[LDA] Cd5Zn2S6Se (R3m), neutral Cd-on-Zn antisite (next to 4 S), 42-atom cell, from the pure elements (remark: doubtful: it includes the strain energy of another functional's geometry): formation enthalpy = 0.02 eV
[PET-MAD-S 1.6 (machine-learned potential)] GaRh4Sc2Zn (P4/mmm), neutral Zn on the Rh site (ZnRh), 32 atoms per supercell, pure elements as reference: formation enthalpy = 1.25 eV
[PET-MAD-S 1.6 (machine-learned potential)] Si8Ti3W (C222), neutral Si vacancy (VSi) (next to 5 Si, 3 Ti and 2 W), 24 atoms per supercell, pure elements as reference: formation enthalpy = 1.55 eV
[HSE06] AgAuK4P2 (C2/m), neutral K vacancy (VK), 32 atoms per supercell, pure elements as reference (remark: doubtful: it includes the strain energy of another functional's geometry): formation enthalpy = 1.51 eV
[HSE06] B3Fe7 (P63mc), neutral C interstitial (C_i), 40-atom cell, Fe-rich growth conditions (remark: doubtful: it includes the strain energy of another functional's geometry): formation enthalpy = 1.91 eV
[r2SCAN+SOC] AlTa2 (I41/amd), neutral Ta vacancy (VTa) (next to 4 Al and 8 Ta), 24-atom cell, Al-rich growth conditions (remark: doubtful: it includes the strain energy of another functional's geometry): formation enthalpy = 2.51 eV
[r²SCAN] Al3Co4Ti2 (P-3m1), neutral Ti vacancy (VTi), 36 atoms per supercell, pure elements as reference (remark: doubtful): formation enthalpy = 3.32 eV
[r²SCAN] GeNi4Si (P4mm), neutral Si vacancy (VSi), 24 atoms per supercell, pure elements as reference: formation enthalpy = 3.16 eV
[rMS-RPBEl] Ni7P4Sc3 (C2/m), neutral Ni vacancy (VNi) (site 1 of 4), 28 atoms per supercell, pure elements as reference (remark: doubtful: it includes the strain energy of another functional's geometry): formation enthalpy = 1.41 eV
[r2SCAN+rVV10] ZrMn6GaSn5 (P-6m2), neutral Sn vacancy (site 1 of 4), 39-atom cell, from the pure elements (remark: doubtful: it includes the strain energy of another functional's geometry): formation enthalpy = 1.86 eV
[GGA-PBEsol] Cu5MgSc6 (Cmmm), neutral Sc vacancy (VSc) (next to 6 Cu, 2 Mg and 6 Sc), 36 atoms per supercell, pure elements as reference: formation enthalpy = 0.65 eV
[HSE06] Hg6SeTe5 (P2), neutral Se on the Te site (SeTe) (site 2 of 3), 24 atoms per supercell, pure elements as reference (remark: doubtful: it includes the strain energy of another functional's geometry): formation enthalpy = -0.11 eV
[PET-MAD-S 1.6 (machine-learned potential)] C5Si2TiW2 (R3m), neutral Ti on the W site (TiW) (site 2 of 2), 40 atoms per supercell, pure elements as reference: formation enthalpy = -1.81 eV
[GGA-PBEsol] Au2InPd (P4/mmm), neutral Pd vacancy (VPd), 32 atoms per supercell, pure elements as reference: formation enthalpy = 0.95 eV
[LDA] Hf2S8TiZr (P3m1), neutral Zr on the Hf site (ZrHf) (site 1 of 2), 36 atoms per supercell, pure elements as reference (remark: doubtful: it includes the strain energy of another functional's geometry): formation enthalpy = 0.00 eV
[BEEF-vdW] MgNZr3 (Pm-3m), neutral Mg vacancy (VMg), 35 atoms per supercell, pure elements as reference: formation enthalpy = 2.83 eV
[PET-OMat-S (machine-learned potential)] Al5In3N6P2 (P3m1), neutral interstitial In (In_i), 64 atoms per supercell, pure elements as reference: formation enthalpy = 4.50 eV
[PET-OMat-S (machine-learned potential)] Ni3N (P6322), neutral N vacancy, 24-atom cell, N-rich: formation enthalpy = 0.32 eV
[GGA-PBEsol] S2SeTe2Zn5 (I-4m2), neutral S vacancy (VS), 30 atoms per supercell, pure elements as reference: formation enthalpy = 3.38 eV
[r2SCAN+SOC] BPd6Y2 (Fm-3m), neutral B vacancy (VB), 36 atoms per supercell, pure elements as reference: formation enthalpy = -0.55 eV
[PET-OMat-S+D3(BJ) (machine-learned potential)] CdMg4O6Zn (C2/m), neutral Mg vacancy (VMg) (site 1 of 2), 24 atoms per supercell, pure elements as reference: formation enthalpy = 8.11 eV
[r²SCAN] Au3In4Sb2 (P3m1), neutral Au vacancy (next to 7 In and 1 Sb), 36-atom cell, from the pure elements: formation enthalpy = 0.91 eV
[r2SCAN+SOC] Au4Ir3La8Pd (R-3m), neutral Pd on the Au site (PdAu) (site 1 of 2), 32 atoms per supercell, pure elements as reference: formation enthalpy = 0.20 eV
[GGA-PBEsol] In3MoPt12 (P4/mmm), neutral In vacancy (VIn) (site 2 of 2), 32 atoms per supercell, pure elements as reference: formation enthalpy = 2.72 eV
[HSE06] As2Ga7PSb4 (Imm2), neutral Sb vacancy (VSb) (site 4 of 4), 28 atoms per supercell, pure elements as reference (remark: doubtful: it includes the strain energy of another functional's geometry): formation enthalpy = 2.98 eV
[PET-OMat-S (machine-learned potential)] HgIn4SeTe2 (P2/m), neutral In vacancy (VIn) (next to 1 Hg, 2 Se and 3 Te), 32 atoms per supercell, pure elements as reference: formation enthalpy = 0.59 eV
[LDA] Zr3GaC2 (P63/mmc), neutral Zr interstitial, 36-atom cell, from the pure elements (remark: doubtful: it includes the strain energy of another functional's geometry): formation enthalpy = -0.05 eV
[r2SCAN+rVV10] AuNiV2 (P4/mmm), neutral Ni vacancy (Vac_Ni), 32 atoms per supercell, pure elements as reference: formation enthalpy = 2.03 eV
[GGA-PBEsol] Al3Ca2Ga5 (P-4m2), neutral Ga on the Al site (GaAl) (5-fold site), 30 atoms per supercell, pure elements as reference: formation enthalpy = -0.34 eV
[GGA-PBEsol] AlN2Zr4 (Cmcm), neutral O interstitial (O_i), 28 atoms per supercell, pure elements as reference (remark: doubtful: it relaxed to a cell whose proportions differ from the given one's by over 8%): formation enthalpy = -3.72 eV
[r2SCAN+rVV10] HfSe4Ti (Imma), neutral interstitial Se (Se_i), 24 atoms per supercell, pure elements as reference (remark: doubtful: it includes the strain energy of another functional's geometry): formation enthalpy = 3.10 eV
[r2SCAN+D3(BJ)] As4BGaIn2 (Pmm2), neutral O interstitial (O_i), 32 atoms per supercell, pure elements as reference: formation enthalpy = -2.49 eV